Calculated properties

According to DFT-r2SCAN, monoclinic Sr<sub>2</sub>AgPuO<sub>6</sub> (space group C2/m) has a modulus of the Pu atomic spin moment with SO coupling of 1.12 Bohr magnetons.

At the DFT-r2SCAN level, trigonal AcAlIrO<sub>6</sub> (space group P312) shows a modulus of the Ir atomic spin moment with SO coupling of 1.06 Bohr magnetons and a modulus of the O atomic spin moment with SO coupling of 0.16 Bohr magnetons.

According to DFT-r2SCAN, tetragonal MnPd<sub>4</sub>Au<sub>4</sub> (space group I4/mmm) has a modulus of the Mn atomic spin moment with SO coupling of 4.28 Bohr magnetons and a total spin moment M<sub>spin</sub> with spin–orbit coupling (SOC) of 4.91 μB per formula unit.

At the r2SCAN+U level, orthorhombic RbNpO<sub>2</sub>(CO<sub>3</sub>) (space group Pmn2<sub>1</sub>) shows a modulus of the Np atomic spin moment with SO coupling of 1.51 Bohr magnetons and a total spin moment M<sub>spin</sub> with spin–orbit coupling (SOC) of 1.93 μB per formula unit.

At the r2SCAN+U level, monoclinic Sr<sub>2</sub>NpMoO<sub>6</sub> (space group P2<sub>1</sub>/c) shows a modulus of the Np atomic spin moment with SO coupling of 1.83 Bohr magnetons, a modulus of the Mo atomic spin moment with SO coupling of 1.67 Bohr magnetons and a total spin moment M<sub>spin</sub> with spin–orbit coupling (SOC) of 4.88 μB per formula unit.

According to r2SCAN+U, NiAu2GaO4 (space group P-3m1) has a modulus of the Ni atomic spin moment with SO coupling of 1.46 Bohr magnetons.

At the DFT-r2SCAN level, W3CrP8 (space group Cm) shows a modulus of the Cr atomic spin moment with SO coupling of 1.68 Bohr magnetons.

According to r2SCAN+U, monoclinic Na<sub>2</sub>SrUBr<sub>8</sub> (space group P2/m) has a modulus of the U atomic spin moment with SO coupling of 1.84 Bohr magnetons and a total spin moment M<sub>spin</sub> with spin–orbit coupling (SOC) of 1.90 μB per formula unit.

According to DFT-r2SCAN, CaMgIr4 (space group F-43m) has a modulus of the Ir atomic spin moment with SO coupling of 0.13 Bohr magnetons and a total spin moment M<sub>spin</sub> with spin–orbit coupling (SOC) of 0.50 μB per formula unit.

According to DFT-r2SCAN, Ni2Rh9Pt (space group P4/mmm) has a modulus of the Ni atomic spin moment with SO coupling of 1.04 Bohr magnetons.

At the r2SCAN+rVV10 level, tetragonal Ce<sub>2</sub>AsTe<sub>3</sub> (space group P-4m2) shows a modulus of the Ce atomic spin moment with SO coupling of 0.95 Bohr magnetons.

According to r2SCAN+U+rVV10, Fr2CrI6 (space group Fm-3m) has a modulus of the Cr atomic spin moment with SO coupling of 3.19 Bohr magnetons.

According to r2SCAN+U, tetragonal FePtO<sub>4</sub> (space group I4<sub>1</sub>md) has a modulus of the Fe atomic spin moment with SO coupling of 3.90 Bohr magnetons, a modulus of the Pt atomic spin moment with SO coupling of 0.26 Bohr magnetons and a total spin moment M<sub>spin</sub> with spin–orbit coupling (SOC) of 0.86 μB per formula unit.

At the r2SCAN+rVV10 level, TlIn₂UCl₈ (space group P2/m) shows a modulus of the U atomic spin moment with SO coupling of 1.05 Bohr magnetons and a total spin moment M<sub>spin</sub> with spin–orbit coupling (SOC) of 0.93 μB per formula unit.

At the DFT-r2SCAN level, trigonal LaCrPoO<sub>6</sub> (space group P-31c) shows a modulus of the Cr atomic spin moment with SO coupling of 2.15 Bohr magnetons.

At the DFT-r2SCAN level, tetragonal LiPaAsO (space group P4/nmm) shows a modulus of the Pa atomic spin moment with SO coupling of 0.60 Bohr magnetons and a total spin moment M<sub>spin</sub> with spin–orbit coupling (SOC) of 0.85 μB per formula unit.

At the DFT-r2SCAN level, trigonal NaCeAu<sub>2</sub>P<sub>2</sub> (space group P-3m1) shows a modulus of the Ce atomic spin moment with SO coupling of 0.99 Bohr magnetons and a total spin moment M<sub>spin</sub> with spin–orbit coupling (SOC) of 1.05 μB per formula unit.

At the DFT-r2SCAN level, tetragonal YbMnIrGe<sub>2</sub> (space group I-4m2) shows a modulus of the Mn atomic spin moment with SO coupling of 3.43 Bohr magnetons and a total spin moment M<sub>spin</sub> with spin–orbit coupling (SOC) of 0.07 μB per formula unit.

According to r2SCAN+rVV10, trigonal Ta<sub>3</sub>Te<sub>4</sub>S<sub>2</sub> (space group P3m1) has a modulus of the Ta atomic spin moment with SO coupling of 0.23 Bohr magnetons and a total spin moment M<sub>spin</sub> with spin–orbit coupling (SOC) of 1.29 μB per formula unit.

According to DFT-r2SCAN, monoclinic Yb<sub>2</sub>HgO<sub>4</sub> (space group C2/m) has a modulus of the Yb atomic spin moment with SO coupling of 0.85 Bohr magnetons.

At the r2SCAN+rVV10 level, monoclinic K<sub>2</sub>UNp<sub>2</sub>Se<sub>6</sub> (space group C2/m) shows a modulus of the U atomic spin moment with SO coupling of 1.92 Bohr magnetons and a modulus of the Np atomic spin moment with SO coupling of 3.51 Bohr magnetons.

According to r2SCAN+rVV10, monoclinic K<sub>3</sub>Ac<sub>2</sub>NpS<sub>6</sub> (space group C2/m) has a modulus of the Np atomic spin moment with SO coupling of 3.53 Bohr magnetons.

At the r2SCAN+rVV10 level, rhombohedral FrCeSe<sub>2</sub> (space group R-3m) shows a modulus of the Ce atomic spin moment with SO coupling of 1.00 Bohr magnetons.

According to DFT-r2SCAN, monoclinic CdIr<sub>2</sub>F<sub>12</sub> (space group C2/c) has a modulus of the Ir atomic spin moment with SO coupling of 0.75 Bohr magnetons.

According to DFT-r2SCAN, tetragonal MnAu<sub>4</sub>In (space group P4/mmm) has a modulus of the Mn atomic spin moment with SO coupling of 4.26 Bohr magnetons.

According to r2SCAN+U, triclinic MnAlW<sub>2</sub>O<sub>8</sub> (space group P-1) has a modulus of the Mn atomic spin moment with SO coupling of 4.02 Bohr magnetons.

At the DFT-r2SCAN level, tetragonal PtRhO<sub>4</sub> (space group I4<sub>1</sub>md) shows a modulus of the Rh atomic spin moment with SO coupling of 0.31 Bohr magnetons and a total spin moment M<sub>spin</sub> with spin–orbit coupling (SOC) of 0.81 μB per formula unit.

According to r2SCAN+rVV10, orthorhombic Ag<sub>2</sub>FeSnSe<sub>4</sub> (space group Pmn2<sub>1</sub>) has a modulus of the Fe atomic spin moment with SO coupling of 3.31 Bohr magnetons.

At the r2SCAN+U+rVV10 level, CuNiI4 (space group C2) shows a modulus of the Ni atomic spin moment with SO coupling of 1.50 Bohr magnetons and a total spin moment M<sub>spin</sub> with spin–orbit coupling (SOC) of 1.42 μB per formula unit.

At the r2SCAN+U+rVV10 level, trigonal CsLiFe<sub>2</sub>I<sub>8</sub> (space group P-3) shows a modulus of the Fe atomic spin moment with SO coupling of 3.80 Bohr magnetons.

According to DFT-r2SCAN, monoclinic Rb<sub>2</sub>Cm<sub>3</sub>O<sub>6</sub> (space group C2/m) has an absolute local spin moment on curium including SOC of 5.95 Bohr magnetons and a total spin moment M<sub>spin</sub> with spin–orbit coupling (SOC) of 19.47 μB per formula unit.

At the r2SCAN+rVV10 level, cubic KEuHgBi (space group F-43m) shows a modulus of the Eu atomic spin moment with SO coupling of 6.91 Bohr magnetons and a total spin moment M<sub>spin</sub> with spin–orbit coupling (SOC) of 6.99 μB per formula unit.